DFT results

[LAK on r2SCAN geometries] amorphous In-Ga-Zn-O (In:Ga:Zn = 2:1:3), Zn atom (bonded to 4 O; 3.22 Å from the defect) at an O vacancy holding one H (charge -1; as H on metal; the missing O was bonded to 1 In, 1 Ga and 1 Zn; nearest metals Zn at 1.7 Å, Ga at 1.7 Å, In at 2.3 Å, In at 2.8 Å and Zn at 3.2 Å) (remark: such values missed their lab check; a learned potential made the glass; it may ionize in a larger cell; metals trap two of the electrons, and in HSE06 such forms are almost never as stable as charge +1): ⁶⁷Zn quadrupolar coupling constant C_Q = -10.0 MHz
[HSE06 on r2SCAN geometries] amorphous Ga-Zn oxide (Ga:Zn = 1:1), Zn atom (bonded to 3 O and 1 H; to 4 O without the defect; 1.94 Å from the defect) at an O vacancy holding one H (charge +1; as H on metal; the missing O was bonded to 2 Ga and 1 Zn; nearest metals Ga at 1.8 Å, Zn at 2.1 Å, Ga at 2.8 Å, Zn at 2.9 Å and Ga at 3.2 Å) (remark: such values missed their lab check; a learned potential made the glass): ⁶⁷Zn quadrupolar coupling constant C_Q = 36.6 MHz
[HSE06 on r2SCAN geometries] amorphous Ga-Zn mixed oxide with a molar Ga-to-Zn ratio of 1:2, Zn atom (bonded to 4 O; 3.38 Å from the defect) at interstitial H (charge -1; as H on metal; nearest metals Ga at 1.6 Å, Zn at 2.9 Å, Zn at 3.1 Å, Ga at 3.2 Å and Zn at 3.4 Å) (remark: such values missed their lab check; a learned potential made the glass; usually not the lowest form at this charge): ⁶⁷Zn quadrupolar coupling constant C_Q = 12.5 MHz
[r2SCAN meta-GGA] amorphous In-Zn mixed oxide with a molar In-to-Zn ratio of 1:5, Zn atom (neighbours O at 1.91, 1.95 and 1.99 Å; H at 1.71 Å; nearest metal Zn at 2.82 Å; 1.71 Å from the defect) at an O vacancy holding two H (charge 0; as two H on metals; the missing O was bonded to 4 Zn; nearest metals Zn at 1.7 Å, Zn at 2.0 Å, Zn at 2.1 Å, Zn at 2.6 Å and In at 3.1 Å) (remark: such values missed their lab check; a learned potential made the glass): ⁶⁷Zn quadrupolar coupling constant C_Q = 19.6 MHz, asymmetry parameter of the nuclear quadrupole interaction = 0.60
[HSE06 on r2SCAN geometries] amorphous In-Zn mixed oxide with a molar In-to-Zn ratio of 1:3, Zn atom (bonded to 4 O; 3.37 Å from the defect) at interstitial H (charge -1; as a hydroxyl; nearest metals In at 2.6 Å, Zn at 2.7 Å, In at 2.7 Å, Zn at 2.9 Å and Zn at 2.9 Å) (remark: such values missed their lab check; a learned potential made the glass; it may ionize in a larger cell; metals trap two of the electrons, and in HSE06 such forms are almost never as stable as charge +1; includes a lasting rearrangement of the glass): ⁶⁷Zn quadrupolar coupling constant C_Q = 43.5 MHz
[LAK on r2SCAN geometries] amorphous Ga-Zn oxide (Ga:Zn = 1:5), Zn atom (bonded to 4 O; 2.39 Å from the defect) at interstitial H (charge -1; as a hydroxyl; nearest metals Zn at 2.2 Å, Zn at 2.4 Å, Zn at 2.4 Å, Zn at 2.4 Å and Zn at 2.8 Å) (remark: such values missed their lab check; a learned potential made the glass; it may ionize in a larger cell; metals trap two of the electrons, and in HSE06 such forms are almost never as stable as charge +1; includes a lasting rearrangement of the glass): ⁶⁷Zn quadrupolar coupling constant C_Q = -20.9 MHz
[HSE06 on r2SCAN geometries] amorphous In-Zn mixed oxide with a molar In-to-Zn ratio of 1:2, Zn atom (bonded to 4 O at 1.90 to 2.04 Å), defect-free quenched configuration #4 (remark: such values missed their lab check; a learned potential made the glass; the sign means little, as η is near 1): ⁶⁷Zn quadrupolar coupling constant C_Q = -12.9 MHz
[r2SCAN meta-GGA] amorphous In-Ga-Zn oxide (In:Ga:Zn = 1:3:6), Zn atom (bonded to 4 O; 2.54 Å from the defect) at interstitial H (charge -1; as a hydroxyl; nearest metals Ga at 2.5 Å, Zn at 2.5 Å, In at 3.0 Å, In at 3.0 Å and Ga at 3.0 Å) (remark: such values missed their lab check; a learned potential made the glass; it may ionize in a larger cell; metals trap two of the electrons, and in HSE06 such forms are almost never as stable as charge +1): ⁶⁷Zn quadrupolar coupling constant C_Q = -22.9 MHz, asymmetry parameter of the nuclear quadrupole interaction = 0.69
[HSE06 on r2SCAN geometries] amorphous In-Ga-Zn-O (In:Ga:Zn = 1:1:2), Zn atom (bonded to 4 O; 3.42 Å from the defect) at an O vacancy (charge +2; the missing O was bonded to 1 Ga and 3 Zn; nearest metals Zn at 2.2 Å, Zn at 2.3 Å, Zn at 2.3 Å, Ga at 2.7 Å and Zn at 3.2 Å) (remark: such values missed their lab check; a learned potential made the glass): ⁶⁷Zn quadrupolar coupling constant C_Q = 22.1 MHz
[r2SCAN meta-GGA] amorphous In-Zn mixed oxide with a molar In-to-Zn ratio of 1:1, Zn atom (bonded to 4 O; 3.54 Å from the defect) at an O vacancy holding one H (charge +1; as H on metal; the missing O was bonded to 1 In and 3 Zn; nearest metals Zn at 2.0 Å, In at 2.2 Å, Zn at 2.3 Å, In at 3.0 Å and Zn at 3.1 Å) (remark: such values missed their lab check; a learned potential made the glass; includes a lasting rearrangement of the glass): ⁶⁷Zn quadrupolar coupling constant C_Q = -30.6 MHz, asymmetry parameter of the nuclear quadrupole interaction = 0.44
[r2SCAN meta-GGA] amorphous In-Ga-Zn-O (In:Ga:Zn = 1:1:4), Zn atom (bonded to 4 O; 3.27 Å from the defect) at interstitial H (charge -1; as a hydroxyl; nearest metals Zn at 2.5 Å, Zn at 2.5 Å, In at 2.7 Å, Zn at 2.7 Å and Zn at 2.8 Å) (remark: such values missed their lab check; a learned potential made the glass; metals trap two of the electrons, and in HSE06 such forms are almost never as stable as charge +1; includes a lasting rearrangement of the glass): ⁶⁷Zn quadrupolar coupling constant C_Q = 11.2 MHz, asymmetry parameter of the nuclear quadrupole interaction = 0.33
[HSE06 on r2SCAN geometries] amorphous-phase InGaZnO4, Zn atom (bonded to 4 O; 2.67 Å from the defect) at interstitial H (charge -1; as H on metal; nearest metals Ga at 1.7 Å, Zn at 1.7 Å, Zn at 2.7 Å, Ga at 3.3 Å and Ga at 3.3 Å) (remark: such values missed their lab check; a learned potential made the glass; usually not the lowest form at this charge; includes a lasting rearrangement of the glass): ⁶⁷Zn quadrupolar coupling constant C_Q = -20.5 MHz